formula, space group, system, functional, result
WV2SiC4, P3m1, -, HSE06 hybrid DFT, mean atomic volume 11 A^3/atom
AlGa2P3, #119, "biaxial ε∥ = +1.5%, (001) plane", PET-OMat-S (machine-learned potential), mean atomic volume 21 A^3/atom
CrTiSiC3, P3m1, on the lattice of WTiSiC3, MACE-MPA-0 (machine-learned potential), lowest optical phonon frequency at Γ (imaginary shown as negative) 96.30 cm-1
CuHg7, #69, -, DFT-LDA, calculated energy band gap 0.0 eV
CdBa2H6, #225, -, HSE06 hybrid DFT, bulk elastic modulus 36 GPa
Au3Pd3Nb2Mg4, #139, -, PET-OMat-S (machine-learned potential), bulk elastic modulus 109 GPa
Al2Ag2TeSe3, #6, -, PET-MAD-S 1.6 (machine-learned potential), "arithmetic mean of the Voigt and Reuss shear moduli 13.39 GPa; Young's modulus (Voigt–Reuss–Hill average) 36.69 GPa; frequency of the highest optical mode at Γ in the computed cell 426.8 cm-1; E_mix (ref. AgAlTe2 and AgAlSe2, both Pmn21) 8.143 meV/atom; Poisson's ratio (Voigt–Reuss–Hill average) 0.370; longitudinal sound velocity vl (polycrystalline) 3.613 km/s"
K2HgPbO4, P2/m, -, evGW@r2SCAN, calculated smallest valence-to-conduction band gap at the same k-point 1.669 eV